Calculations on monoclinic Cr1 Mn2 V6 in No. 12 with DFT-r2SCAN yield a formation energy of -0.06 eV per atom.

With r²SCAN+rVV10, we obtain for C7H3CdNO4 in P21/c a formation energy of -0.52 eV per atom.

Calculations on monoclinic C14H8N2O2 in No. 14 with r²SCAN+rVV10 yield a formation energy of -0.07 eV per atom.

Calculations on tetragonal Mo1 Pd4 Pt4 in No. 139 with DFT-r2SCAN yield a formation energy of -0.16 eV per atom.

With DFT-r2SCAN, we obtain for orthorhombic Pd6 Ta1 W1 in No. 25 a formation energy of -0.25 eV per atom.

Calculations on tetragonal Ag3 Ba2 Ga4 Sn1 in No. 115 with DFT-r2SCAN yield a formation energy of -0.36 eV per atom.

Calculations on CrMnAlC in P-3m1 with DFT-r2SCAN yield a formation energy of -0.15 eV per atom.

Calculations on tetragonal Ba2 Cr1 O6 Zr1 in No. 139 with r²SCAN+U yield a formation energy of -3.13 eV per atom.